## SiF2 on hydroxylated α-cristobalite SiO2(101) with 4.9 Q3 silanols per nm², coverage 0.61 per nm², reacted: SiOHF2 (with OH from the surface, on Si)
ωB97M-V//r2SCAN+rVV10 results
remark: the same calculation in r2SCAN+rVV10 missed its lab check; other products may be lower
adsorption energy with surface reaction, referenced to the gas-phase molecule (exothermic negative): -1.47 eV